tetragonal FeIn2Si (space group P42/mnm, No. 136) by r2SCAN meta-GGA -> volume 19.3 Å³ per atom
cubic Fe4AlGeO8 (space group P213, No. 198) by r2SCAN meta-GGA -> largest atomic moment 3.59 μB, magnetisation 1.38 T, lead of parallel spins over the best other order 5 meV per magnetic atom
V2SiO4 (space group Imma) by derived from the RPA on the spins' coupling (on r2SCAN+U's orbitals) -> lead of the best antiparallel order over parallel spins by the RPA 244 meV per magnetic atom
NaCl-type BaTe by HSE06 hybrid DFT -> theoretical least direct gap 2.72 eV
cubic Sc6Ru8Ir8Si7 (space group Fm-3m, No. 225) by r2SCAN meta-GGA -> bulk modulus 201 GPa
rhombohedral NiV2Cl6 (space group R-3, No. 148) by r2SCAN+U -> bulk modulus 18 GPa
orthorhombic Cd3Be2O5 (space group Cmc21, No. 36) by r2SCAN meta-GGA -> density 6.31 g/cm³, energy above competing phases 100 meV/atom, cohesive energy 4.35 eV/atom
orthorhombic Mn2VS4 (space group Imma, No. 74) by r2SCAN+rVV10 -> volume 18.5 Å³ per atom
NiPd6Te (space group Fm-3m), u: 3.5, double counting: fixed, bands: pbesol, kelvin: 600 by PBEsol+DMFT at 600 K with U = 3.5 eV and a fixed double counting -> magnetic ions' share of the states at the poorer edge of the gap by DMFT, taken as 0 if there is no gap or a wide band sets it 0.00 %
wadsleyite (Mg2SiO4) (space group Imma, No. 74), (013) face by r2SCAN meta-GGA (remark: may be polar) -> surface energy 1.82 J/m²
monoclinic TiNb5C4 (space group C2/m, No. 12) by r2SCAN meta-GGA -> density 7.24 g/cm³, energy above competing phases 46 meV/atom, cohesive energy 7.39 eV/atom, states at Fermi level 0.38 per eV per atom
monoclinic Ba3O2(O2) (space group P21/c, No. 14) by r2SCAN meta-GGA -> density 5.83 g/cm³, energy above competing phases 12 meV/atom, cohesive energy 4.96 eV/atom
tetragonal ScSi3N5 (space group I4/m, No. 87) by r2SCAN meta-GGA -> volume 11.7 Å³ per atom
trigonal GaTiSbO6 (space group P-31c, No. 163) by r2SCAN+rVV10 -> net moment 0.00 μB per atom
CoBeB (space group Pna21) by r2SCAN meta-GGA -> net moment 0.00 μB per atom
FeNi3 (space group P63/mmc) by r2SCAN meta-GGA -> bulk modulus 213 GPa
trigonal CaMgMnP2 (space group P3m1, No. 156) by HSE06 hybrid DFT -> theoretical least direct gap 1.72 eV
Mg4Si2O7F2 (space group Imm2) by r2SCAN+rVV10 -> net moment 0.00 μB per atom
MgAl2SiO6 (space group P21/c) by r2SCAN meta-GGA -> density 3.48 g/cm³, energy above competing phases 25 meV/atom, cohesive energy 6.22 eV/atom
monoclinic TiVO4(NO3) (space group P21/c, No. 14) by r2SCAN+rVV10 -> energy of formation -1.95 eV per atom
monoclinic Al2Te2S (space group P21/c, No. 14) by r2SCAN+rVV10 -> energy of formation -0.73 eV per atom
tetragonal Zr4V3CrAs4 (space group P4/mmm, No. 123) by PBEsol+DMFT at 600 K with a fixed double counting -> magnetic ions' share of the states at the poorer edge of the gap by DMFT, taken as 0 if there is no gap or a wide band sets it 0.00 %
orthorhombic Fe3B4 (space group Immm, No. 71) by r2SCAN meta-GGA -> volume 7.7 Å³ per atom
tetragonal SmCr2Si2 (space group I4/mmm, No. 139) by DFT (PBEsol) -> shear modulus 60 GPa, Young's modulus 155 GPa